Simulation summary

BiGaO3 (R3c), (11-20) surface, 5.5 Å film; GGA-PBEsol; mean distance to the nearest neighbour 1.944 Å; distance between the film's outermost nuclei 4.491 Å; shortest distance between two atoms 1.798 Å
iron(III) antimonate (I4_1md), (110)-oriented surface, film 9.4 angstroms in thickness; GGA-PBE; mean distance to the nearest neighbour 1.917 Å; distance between the film's outermost nuclei 9.011 Å; shortest distance between two atoms 1.827 Å
ordered InP0.6As0.2Sb0.2 (R3m), (11-20)-oriented surface, film 6.5 angstroms in thickness; GGA-PBE; mean distance to the nearest neighbour 2.616 Å; distance between the film's outermost nuclei 5.361 Å; shortest distance between two atoms 2.542 Å
Ta2Te3S, sheet; GGA-PBEsol; mean distance to the nearest neighbour 2.598 Å; height between the outermost atoms 3.989 Å; lattice constant a 7.079 Å; lattice constant b 12.34 Å; mean distance from S to its 3 nearest neighbours 2.426 Å; mean distance from Te to its 3 nearest neighbours 2.800 Å
intermetallic Ru2Ir (Immm), (100)-oriented surface, film 8.1 angstroms in thickness; GGA-PBE; mean distance to the nearest neighbour 2.582 Å; distance between the film's outermost nuclei 6.503 Å; shortest distance between two atoms 2.555 Å
SnGeH, isolated sheet, Cl-terminated in place of the outermost H; GGA-PBE; mean distance to the nearest neighbour 2.409 Å; height between the outermost atoms 11.25 Å; distance from a replaced site to the nearest atom of the rest of the film 2.189 Å
intermetallic CoNiAl2 (Pmc2_1), (010)-oriented surface, film 9.8 angstroms in thickness; GGA-PBEsol; mean distance to the nearest neighbour 2.319 Å; distance between the film's outermost nuclei 9.327 Å; shortest distance between two atoms 2.228 Å
MgHfN2 (magnesium hafnium nitride) (I-42d), (110)-oriented surface, film 8.6 angstroms in thickness; GGA-PBE; mean distance to the nearest neighbour 2.030 Å; distance between the film's outermost nuclei 6.954 Å; shortest distance between two atoms 1.933 Å
HfSn2S5Se (Cm), sheet, 1 layer; PBE+D3(BJ); mean distance to the nearest neighbour 2.568 Å; height between the outermost atoms 3.115 Å; lattice constant a 3.668 Å; lattice constant b 19.13 Å
intermetallic Fe2Ni3, film, in (001) orientation,, ≈13-Å-thick layer, film plane {110} in the underlying cubic frame, outermost Ni exchanged for Pt; GGA-PBE; mean distance to the nearest neighbour 2.501 Å; height between the outermost atoms 11.64 Å; distance from a replaced site to the nearest atom of the rest of the film 2.581 Å
Nb2AlC MAX phase (P6_3/mmc), (11-20)-oriented surface, film 4.6 angstroms in thickness; GGA-PBEsol; mean distance to the nearest neighbour 2.265 Å; distance between the film's outermost nuclei 2.986 Å; shortest distance between two atoms 2.053 Å
VMoN2 (vanadium molybdenum nitride) (P-3m1), (10-10)-oriented surface, film 9.6 angstroms in thickness; GGA-PBEsol; mean distance to the nearest neighbour 2.022 Å; distance between the film's outermost nuclei 8.453 Å; shortest distance between two atoms 1.935 Å
RuIrGe2 (Pmn21), (010) surface, 5.9 Å film; GGA-PBEsol; mean distance to the nearest neighbour 2.491 Å; distance between the film's outermost nuclei 5.023 Å; shortest distance between two atoms 2.473 Å
PdTeSe (P21/c), (010) surface, 12.8 Å film; GGA-PBE; mean distance to the nearest neighbour 2.597 Å; distance between the film's outermost nuclei 11.38 Å; shortest distance between two atoms 2.416 Å
NbMo (Cmmm), (010) surface, 11.5 Å film; GGA-PBE; mean distance to the nearest neighbour 2.741 Å; distance between the film's outermost nuclei 9.214 Å; shortest distance between two atoms 2.687 Å
lanthanum carbide, film, in (001) orientation,, about 13 Å thick, with silicon in place of the outermost carbon; GGA-PBE; mean distance to the nearest neighbour 1.889 Å; height between the outermost atoms 12.49 Å; distance from a replaced site to the nearest atom of the rest of the film 1.789 Å
HfPtSi (hafnium platinum silicide) (Pnma), (010)-oriented surface, film 5.8 angstroms in thickness; GGA-PBEsol; mean distance to the nearest neighbour 2.512 Å; distance between the film's outermost nuclei 4.210 Å; shortest distance between two atoms 2.324 Å
niobium monophosphide (I4_1md), (110)-oriented surface, film 7.1 angstroms in thickness; GGA-PBE; mean distance to the nearest neighbour 2.465 Å; distance between the film's outermost nuclei 6.029 Å; shortest distance between two atoms 2.391 Å
Ti2HfCN2 (Imm2), (010)-oriented surface, film 4.3 angstroms in thickness; GGA-PBEsol; mean distance to the nearest neighbour 2.088 Å; distance between the film's outermost nuclei 2.348 Å; shortest distance between two atoms 2.061 Å
intermetallic TiNb (Cmmm), (100)-oriented surface, film 9.8 angstroms in thickness; GGA-PBE; mean distance to the nearest neighbour 2.756 Å; distance between the film's outermost nuclei 7.906 Å; shortest distance between two atoms 2.725 Å
intermetallic NaLaAg2Zn2 (Cm), (010)-oriented surface, film 4.7 angstroms in thickness; GGA-PBEsol; mean distance to the nearest neighbour 2.749 Å; distance between the film's outermost nuclei 2.922 Å; shortest distance between two atoms 2.558 Å
Co2ZrSi2 (cobalt zirconium silicide) (I4/mmm), (100)-oriented surface, film 7.4 angstroms in thickness; GGA-PBEsol; mean distance to the nearest neighbour 2.320 Å; distance between the film's outermost nuclei 5.840 Å; shortest distance between two atoms 2.187 Å
LaPdRuSn2 (I-4m2), (100) surface, 6.7 Å film; GGA-PBE; mean distance to the nearest neighbour 2.694 Å; distance between the film's outermost nuclei 5.247 Å; shortest distance between two atoms 2.551 Å
MoRu (Pm-3m), (110) surface, 6.6 Å film; GGA-PBE; mean distance to the nearest neighbour 2.623 Å; distance between the film's outermost nuclei 4.433 Å; shortest distance between two atoms 2.548 Å